Simulation summary

Formula, Space group, Case, Theory, Remark, Result
OH-terminated α-cristobalite SiO2(101) with 4.9 single Si-OH groups per nm², -, "band of the bend of OH bonded to Si (mixed with the Si-O stretch of OH bonded to Si; motion of the slab's own bonds; 2 modes per cell) at the reacting site before the step O-HfI3* + H → O-HfI2* + HI (earlier: HfI4 binds at O-H and loses I as HI), computational cell 1.6 nm² in area", rev-vdW-DF2, "not checked against measurements; less sure, as it couples to atoms that were held", per-cell infrared absorption intensity for light polarized normal to the surface 77 km/mol
otherwise H-terminated Si(110), -, "band of the Si-H stretch of SiH bonded to three Si (2 modes per cell) beside the reacting site before the step SiH3Cl(g) → SiH3* + Cl* (at two bonded surface atoms (bare Si and bare Si)), computational cell 1.3 nm² in area", PBEsol, -, average length of the stretching bonds 1.509 angstrom
diffusion of the interstitial N along the (113) twin boundary in C54 TiSi2, -, in the a<b<c setting, PBEsol, not checked against measurements, "migration activation energy E_a,m parallel to [1-10] 2.02 eV; in-plane migration barrier perpendicular to [1-10] 2.15 eV; excess migration barrier over bulk for the easiest direction 1.21 eV; migration barrier in the easiest direction minus the bulk's, plus the segregation energy -0.77 eV"
GaN(0001) slab with its topmost Ga atoms present as 75% Ga–OH and 25% Ga–H2O, -, "band of the torsion of OH bonded to Ga (mixed with the Ga-O stretch of OH bonded to Ga; the highest in wavenumber of 4 such; one mode per cell), computational cell 1.0 nm² in area", rev-vdW-DF2, the slab has an unscreened polarization field, harmonic frequency ω 638 1/cm
uncovered (110) face of molybdenum, -, "band of the C-H stretch of CH bonded to two C and two Mo (4 modes per cell) at the reacting site before the step C5H5* + H* → CpH (earlier: CpH dissociates at a bond to H), computational cell 1.1 nm² in area", r2SCAN+rVV10, such values missed their lab check in r2SCAN+rVV10, intensity-weighted mean harmonic frequency 3125 1/cm; Morse-estimated fundamental ν_01 2992 1/cm; harmonic frequency ω of the deuterated analog (D for H) 2305 1/cm
clean Ir(111) single-crystal surface, -, "ordered monolayer of the phosphonic acid C11H23O3P (R-PO(OH)2 → RPO3H* + ½ H2, R = undec-10-enyl), 3.93 molecules/nm², 1 per cell", rev-vdW-DF2, this kind of calculation missed its lab check; such tilts were far too large, tail tilt angle θ from the surface normal 48 degrees
interstitial O near the interface of amorphous HfO2 on amorphous In2O3, -, "3.4 Å into the amorphous HfO2 from interface 2, bonded to 3 Hf + 1 O at charge 0, bonded to 3 Hf at charge -2", TASK, one site in one model; a metastable level in HSE06; the same calculation in HSE06 missed its lab check, thermodynamic transition level ε(0/-1) relative to the valence band maximum of amorphous In2O3 1.81 eV
4H-silicon carbide, -, "complex of Si-site Ge and an interstitial H atom, Si site with quasi-cubic stacking, spin magnetic moments of 0 μB in the +1 charge state and 1 μB in the 0 charge state, with the +1 state in a metastable atomic configuration", HSE06, one charge is never the lowest (negative U); from an extrapolated curve; such values missed their lab check, "reorganization energy in charge state 0, from the optimized geometry of charge state +1 1.41 eV"
amorphous indium gallium zinc oxide with an atomic ratio of In:Ga:Zn = 1:3:2, -, "Zn atom (neighbours O at 1.86 and 1.89 Å; nearest metal Ga at 2.79 Å; 1.39 Å from the defect) at an O vacancy with one H 3.9 Å away (charge 0; as H on metal; the missing O was bonded to 2 Ga and 1 Zn; the metals nearest to the vacant site are Zn at 1.4 Å, Ga at 1.9 Å, Ga at 2.3 Å, Zn at 3.1 Å and Zn at 3.7 Å)", LAK on r2SCAN geometries, a learned potential made the glass; this form is never the stable one in HSE06, s contribution to the local spin moment in the PAW sphere 0.041 electrons; n_p↑ − n_p↓ within the atomic PAW sphere 0.057 electrons; local d spin magnetization in the PAW sphere 0.019 electrons
reaction Al(CH3)3* → Al(CH3)2* + CH3* on Al-terminated RuAl(100) precovered with 2.5 Me-amd per nm², -, "1.61 nm² cell, Me-amd: N,N'-dimethylacetamidinate", rev-vdW-DF2, "this method missed its lab check on clean surfaces' barriers; the layer rearranges into a higher form than its reference, and a lower one may exist; any barrier to entering the layer is left out", "apparent activation barrier, referenced to the gas-phase reactant -0.05 eV"
HfO2 (hafnia), "Pca2_1, orthorhombic", "Hf-site Ti, charge -2, spin 1, about C1 symmetry, nucleus: Hf with 7 O at 2.04 to 2.23 Å, 3.88 Å from the atom with the most spin", HSE06, hardly checked against measurements for such a metal; the electron may be partly the host's own; the isotropic part lacks core polarization, hafnium-177 hyperfine interaction tensor eigenvalue closest to zero 1.87 MHz; intermediate-magnitude principal value of the ¹⁷⁷Hf hyperfine tensor 1.93 MHz; ¹⁷⁷Hf principal hyperfine coupling constant (largest in magnitude) 2.29 MHz
an extra Ag atom in amorphous sp²-bonded BN, -, mean over cells' lowest sites, HSE06 on r2SCAN geometries, "not checked against measurements; the glass is a bond-switching model; the guest binds to a flaw of the glass in some cells; a charge between them is left out, as it didn't stay on the guest", (+/−) charge transition level above the VBM 2.35 eV